Calculated properties

According to MACE-MPA-0 (machine-learned potential), rhombohedral In1 K1 O2 (R-3m, rhombohedral) has a formation energy from the elements of -1.4 eV/atom. At the PET-OMat-S (machine-learned potential) level, hexagonal In1 Nb3 O9 (P6mm, hexagonal) shows a cell volume per atom of 15 A^3/atom. According to DFT-r2SCAN, cubic MoF3 (molybdenum(III) fluoride) (Pm-3m, cubic) has a magnetization M of 0.8 μB/atom. At the DFT-PBEsol level, NbGeO4 (Cmmm) shows a cell volume per atom of 11 A^3/atom. At the RPA@r²SCAN level, cubic Cu1 Hf1 In1 Pd1 (F-43m, cubic) shows a formation energy from the elements of -0.5 eV/atom. According to DFT-PBEsol, monoclinic Ba3 Pb2 Sn2 Zn2 (Cm, monoclinic) has a cell volume per atom of 32 A^3/atom. At the DFT-HSE06 level, tetragonal perovskite strontium zirconium oxide (at 6 gigapascals) shows an electron effective mass m* of 0.65 m0. At the mTASK level, tetragonal Cd1 P2 Pb1 (P-4m2, tetragonal) shows a power reflection coefficient at 589 nm of 31.09 %, a real part of the complex refractive index at 589 nm of 2.905, an optical constant k at λ = 589 nm of 1.270, a real part of the complex refractive index at 193 nm of 1.966 and an optical constant k at λ = 193 nm of 1.998. At the DFT-r2SCAN level, NaCaLuH6 (P-6) (+1.6% biaxial strain in the (11-20) plane, other dimensions held) (remark: doubtful) shows a reciprocal of the direction-averaged inverse hole effective mass of 1.376 m0. At the DFT-r2SCAN level, trigonal Ag1 F3 Li2 (P-3m1, trigonal) shows a calculated direct band gap of 2.868 eV. According to DFT-PBEsol, tetragonal Ga1 Ru2 Sc3 (P4/mmm, tetragonal) has an elastic constant C33 of 168.3 GPa, an elastic constant C44 of 60.75 GPa, a ν_H of 0.290, a longitudinal wave velocity of the polycrystalline aggregate of 5.525 km/s, a polycrystalline transverse sound velocity of 3.005 km/s and a Θ_D (elastic) of 390.4 K. According to DFT (LDA), trigonal Ir1 K1 S2 (P-3m1, trigonal) has a cell volume per atom of 19 A^3/atom. At the DFT-PBEsol level, orthorhombic Ir1 Si1 Ti1 (Pnma, orthorhombic) shows a N(E) within ~0.4 eV of E_F of 0.640 states/eV per atom, a shear modulus (VRH average) of 111.0 GPa, a Young's modulus (Voigt–Reuss–Hill average) of 286.1 GPa, a ν_H of 0.289, a longitudinal wave velocity of the polycrystalline aggregate of 6.000 km/s and a polycrystalline transverse sound velocity of 3.267 km/s. At the PET-OMat-S (machine-learned potential) level, monoclinic C2 Cr3 Hf1 N2 (C2/m, monoclinic) shows a cell volume per atom of 10 A^3/atom. According to RPA@r²SCAN, trigonal Ge1 In1 P1 (P3m1, trigonal) has an energy relative to the P63mc phase of -11.80 meV per atom. At the DFT-r2SCAN level, rhombohedral Ni1 Pd2 Sn4 (R-3m, rhombohedral) (uniaxially strained by +3% along [1-100]) (remark: doubtful: the k-mesh, or the interpolation on it, may be too coarse) shows a unit-cell parameter c of 27.50 Å, a minimum first-shell distance around Pd of 2.591 Å and a longest Pd–X distance (X = first-shell neighbor) of 2.907 Å.